compound, space group, system, theory, result, measured
Mg3O8Zn5, P3m1, (11-20) plane strained biaxially by -1%, rigid-ion Morse (force field), elastic strain energy 0.959 meV atom⁻¹; mean in-plane normal stress in the tension-positive convention -1.257 GPa, -
AlLa2N4Sc, R3m, -, PET-OMat-S (machine-learned potential), average volume per atom 14.1 A^3/atom, -
AlPO4, I-4, -0.75% biaxial strain in the (001) plane, GLLB-SC, calculated band gap E_g 10.40 eV, unstrained AlPO4 (phase not stated): optical gap 8.1 eV
CNNbTa, R3m, (10-10) plane strained biaxially by +1%, PET-OMat-S (machine-learned potential), elastic strain energy 3.600 meV atom⁻¹; mean in-plane normal stress in the tension-positive convention 5.012 GPa, -